Calculated properties

| Crystal | Symmetry | Case | Theory | Remark | Total magnetic moment per atom [μB/atom] |
|---|---|---|---|---|---|
| Ga1 Gd1 O3 | C2/m, #12 | - | DFT (PBEsol) | - | 1.40 |
| Ba4 Cr3 Mo1 O12 | I4/mmm, #139 | - | PBE+U | - | 0.10 |
| Fe5 Pt1 | P-3m1, #164 | - | DFT (PBE) | - | 2.26 |
| Bi1 Fe2 O6 Ti1 | R3, #146 | - | DFT-LDA | not the ground state | 0.90 |
| Mn1 O2 Zn1 | Cm, #8 | - | DFT (PBE) | - | 0.00 |
| Mn2Fe2N | Pmma | +1.5% uniaxial strain along [010] | DFT (PBEsol) | doubtful | 0.75 |
| Ce1 Ga2 Pd2 | P4/nmm, #129 | -1.5% equibiaxial strain in (110) | DFT (PBEsol) | - | 0.14 |
| Ba2 In1 O6 Os1 | Fm-3m, #225 | - | DFT-LDA | not the ground state | 0.26 |
| Br3 Cu1 P1 Rb4 | P-6m2, #187 | pressure: 0.5 GPa | RPBE | - | 0.00 |
| Nb1 O4 Ti1 | I-4m2, #119 | - | HSE06 hybrid DFT | - | 0.16 |
| O4 Ta1 V1 | Cmc21, #36 | constrained to the ScTaO4 lattice | DFT (PBEsol) | - | 0.33 |
| Ca1 Cr1 F6 In1 | P321, #150 | - | r2SCAN meta-GGA | - | 0.33 |